Calculated properties

* KTlHgS2 [P2/c]: r²SCAN+rVV10 shifted to the HSE06 gap refractive index at 589 nm (at 29° from c) 2.52, refractive index at 589 nm (at 29° from a) 2.63, refractive index at 589 nm (along b) 2.72
* Mg2SnGeP4 [I-4]: r²SCAN shifted to the HSE06 gap refractive index at 589 nm (across c) 3.19, refractive index at 589 nm (along c) 3.29
* BiAuS2 [Pm]: r²SCAN+rVV10 shifted to the HSE06 gap refractive index at 589 nm (at 37° from a) 3.79, refractive index at 589 nm (along b) 4.15, refractive index at 589 nm (at 49° from c) 4.34
* C7H6S4 [P21/c]: r²SCAN+rVV10 shifted to the HSE06 gap refractive index at 589 nm (at 32° from a) 1.73, refractive index at 589 nm (at 34° from c) 2.23, refractive index at 589 nm (along b) 2.73